DFT results

According to r²SCAN + Boltzmann transport with a constant mean free path, C14 MgIr2 (r2SCAN-optimized geometry) (remark: this method missed its lab check) has an ordinary R_H at 295 K (H ∥ a, low-field limit, negative if electron-like) of 2.63 ×10⁻¹⁰ m³/C, a low-field ordinary R_H (295 K, H ∥ c) of 2.02 ×10⁻¹⁰ m³/C and an ordinary R_H at 295 K (low-field limit, directional average, negative if electron-like) of 2.43 ×10⁻¹⁰ m³/C.

At the DD-RSH-CAM level, the point defect Pd_Ge in zinc-blende GeSi (remark: a further charge may be stable; a charge may not be stable) shows a minimum stable charge q_min of -2 e.

At the RPBE level, the Ru monomer on Co(0001) with a quarter of the first-layer atoms replaced by In (remark: not checked against measurements; the adatom is metastable, as it's lower once it enters or rearranges the surface; the added element's arrangement is assumed) shows a surface migration energy by the hopping mechanism, easiest direction of 0.982 eV and an activation barrier for atomic exchange between the adatom and the surface layer of 1.410 eV.

According to DD-r²SCAN, Mn on Hf's site in HfZrO4 (space group Pc) (an ordered alloy, in its lowest form at each charge) (remark: not checked against measurements) has a relaxation volume of the defect with charge -2, electron chemical potential at the VBM of 4.7 Å^3 and a relaxation volume at charge -2, Fermi level at the bottom of the conduction band of 0.4 Å^3.